First-principles data

- Ga4In2N4SbP [Cm, No. 8]: PBEsol compression modulus 109 GPa
- In2GaNAs2 [P3m1, No. 156]: r²SCAN (remark: without LO-TO splitting) ω_max(Γ) 569 cm^-1
- BeCdSSe [Pmc2_1, No. 26]: PBEsol formation energy per atom -0.7 eV atom⁻¹
- LuGdO4 [Cm, No. 8]: PBEsol atomic volume 13 Å³ per atom
- TaV2Mo5 [I4/mmm, No. 139], on the lattice of TaNb2Mo5: r²SCAN frequency of the lowest Γ-point optical mode (negative values denote imaginary frequencies) 122.9 cm^-1
- Cd3In3P3Se2S [Cm, No. 8], at 1 GPa: HSE06 frequency of the lowest Γ-point optical mode (negative values denote imaginary frequencies) 45.93 cm^-1
- Nb2ZnC [P6_3/mmc, No. 194]: rVV10 theoretical energy band gap 0.0 eV
- Ba3CaMg2 [P4/mmm, No. 123]: vdW-DF3-opt1 (remark: doubtful: it includes the strain energy of another functional's geometry) formation energy per atom 0.0 eV atom⁻¹